DFT results

Within PBEsol on r²SCAN geometries, Cl on N's site (0.9 Å into the electrode from the electrode's outer plane that the polarization points towards; nearest its centre are Cl at 0.0 Å, Ti at 2.3 Å and Ti at 2.3 Å) in a stack of TiN(111)/orthorhombic Hf0.5Zr0.5O2/TiN(111) stack with 5.6 additional O atoms per nm² (remark: atoms' shifts narrowly missed their lab check; one small model of the interface; the oxide has a head-to-head domain wall) is found to have a change in N 1s binding energy on introducing the defect (initial-state model, single atom, lower in value of 2 kinds of site 3.0 Å from the defect centre) of -0.03 eV, a change in N 1s binding energy on introducing the defect (initial-state model, single atom, higher in value of 2 kinds of site 3.0 Å from the defect centre) of 0.12 eV, a defect-induced N 1s BE shift without final-state effects (mean of 4 atoms 3.1 Å from the defect center, lower signed value of the 2 site types there) of 0.07 eV, a change in N 1s binding energy on introducing the defect (initial-state model, single atom, higher in value of 2 kinds of site 3.1 Å from the defect centre) of 0.15 eV and a defect-induced O 1s core-level binding-energy shift without final-state effects, for an individual atom 3.1 Å from the defect centre of -0.09 eV. Within PBEsol on HSE06 geometries, an O vacancy (charge 0; 1.3 Å into the amorphous SiO2 from the interface at the N face (000-1) of GaN; nearest its centre are Si at 1.3 Å, Si at 1.5 Å and O at 2.2 Å) in a stack of SiO2/GaN system (polar GaN orientations) (remark: atoms' shifts narrowly missed their lab check; one small model of the interface) is found to have a defect-induced N 1s core-level binding-energy shift without final-state effects, for an individual atom 2.6 Å from the defect centre of -0.04 eV, a defect-induced O 1s core-level binding-energy shift without final-state effects, for an individual atom 2.7 Å from the defect centre of -0.12 eV, a defect-induced Si 2p core-level binding-energy shift without final-state effects, for an individual atom 2.8 Å from the defect centre of -0.03 eV, a change in N 1s binding energy on introducing the defect (initial-state model, single atom, lower in value of 2 kinds of site 2.8 Å from the defect centre) of -0.15 eV, a change in N 1s binding energy on introducing the defect (initial-state model, single atom, higher in value of 2 kinds of site 2.8 Å from the defect centre) of 0.11 eV and a defect-induced ΔEB(Ga 2p) (initial state, averaged over 2 atoms 3.2 Å from the defect center) of -0.06 eV.